Simulation summary

crystal & space group & case & experiment & theory & remark & result \\
\hline
La2CuFeO5 & P-6m2 & - & - & r²SCAN+U & - & crystallographic density D_x 5.50 g/cm3; E_hull (compound itself excluded from the hull) 87 meV/atom \\
Pd8Pb & I4/mmm & double counting: fixed, bands: r2scan, kelvin: 600 & - & r²SCAN+DMFT at 600 K with a fixed double counting, paramagnetic & - & DMFT bandgap E_g in the PM phase 0.0 eV; ratio of the DMFT effective mass to the band mass 1.10; maximum single-axis long-lived local moment of the paramagnetic phase from DMFT 0.10 Bohr magnetons; maximum DMFT instantaneous local moment √⟨m_z²⟩ 0.64 Bohr magnetons \\
Al3O4(OH) & Cc & - & - & the RPA on the volume (on r²SCAN's orbitals) & - & RPA atomic volume 7.93 Å3/atom \\
Th2COTe & Cccm & - & - & r²SCAN+rVV10 & - & modulus of elasticity in shear 40 GPa; Young's modulus (Y) 103 GPa \\
CsRb2TlAt4 & P4/mmm & (118) surface plane & - & r²SCAN+rVV10 & - & specific surface energy 0.23 J/m^2 \\
Co6NiGe & Fm-3m & (110) surface plane & - & r2SCAN & - & vacuum work function 4.44 eV \\
AsTeO4Br & P-1 & - & - & r²SCAN+rVV10 & - & magnetization M 0.00 Bohr magnetons per atom \\
Sr3BiO5 & P1 & - & - & r2SCAN & - & heat of formation -2.42 eV/atom \\
wurtzite ZnTe & P6_3mc & - & ZnTe (F-43m): cohesive energy 2.25 eV per atom (298 K); ZnTe (zincblende, F-43m): density 5.636 g/cm³ & r²SCAN+rVV10 & - & crystallographic density D_x 5.70 g/cm3; energy of cohesion 2.62 eV/atom \\
Nb2Mn3Ga & P63/mmc & - & - & r2SCAN & - & heat of formation -0.19 eV/atom \\
BeMnAl2O6 & Pna21 & - & - & HSE06 & - & magnetization M 0.00 Bohr magnetons per atom \\
RuReO4 & Pnc2 & - & - & r2SCAN & - & modulus of elasticity in shear 125 GPa; Young's modulus (Y) 322 GPa \\
Fe4Ir & I4/m & (501) surface plane & - & r2SCAN & - & vacuum work function 4.23 eV \\
La2PtO5 & P2_1 & - & - & r2SCAN & - & crystallographic density D_x 8.51 g/cm3; E_hull (compound itself excluded from the hull) 15 meV/atom; energy of cohesion 6.07 eV/atom \\
Cu2GeO5 & C2/c & - & - & r2SCAN & - & theoretical E_gap 0.82 eV \\
BaFe2O3(OH)2·9H2O & P-1 & - & - & r²SCAN+U+rVV10 & - & heat of formation -1.26 eV/atom \\
Zn5Fe5GaGeS16 & P1 & - & - & r2SCAN & - & crystallographic density D_x 3.58 g/cm3; E_hull (compound itself excluded from the hull) 62 meV/atom; energy of cohesion 3.68 eV/atom \\
YZn2AlSe5 & R3m & - & - & optB86b-vdW & - & crystallographic density D_x 4.77 g/cm3; E_hull (compound itself excluded from the hull) 99 meV/atom \\
HfInBiSe & Cmm2 & - & - & r²SCAN+rVV10 & - & crystallographic density D_x 9.65 g/cm3; E_hull (compound itself excluded from the hull) 46 meV/atom; energy of cohesion 4.31 eV/atom; D(E_F) 0.22 per eV per atom \\
IrMo3Te5 & P-1 & NM calculation & - & r²SCAN+rVV10 & - & heat of formation -0.28 eV/atom \\
Ta4Co8CuAl3 & Pm-3m & j: 0.44, double counting: fixed, bands: pbesol, kelvin: 600 & - & PBEsol+DMFT at 600 K with J = 0.44 eV and a fixed double counting & - & magnetic-ion PDOS normalized to the total DOS at the poorer DMFT gap edge (0 when the gap is absent or determined by a wide band) 0.00 % \\
Nb16CrAl7C8 & P-6m2 & - & - & PBEsol & - & crystallographic density D_x 6.60 g/cm3; D(E_F) 0.47 per eV per atom \\
Eu3Cu2Se4 & R-3m & - & - & r2SCAN & the magnetic order is undecided & magnetization M 2.33 Bohr magnetons per atom \\
Mn2NiGa & Fm-3m & - & - & r2SCAN & - & K_0 127 GPa \\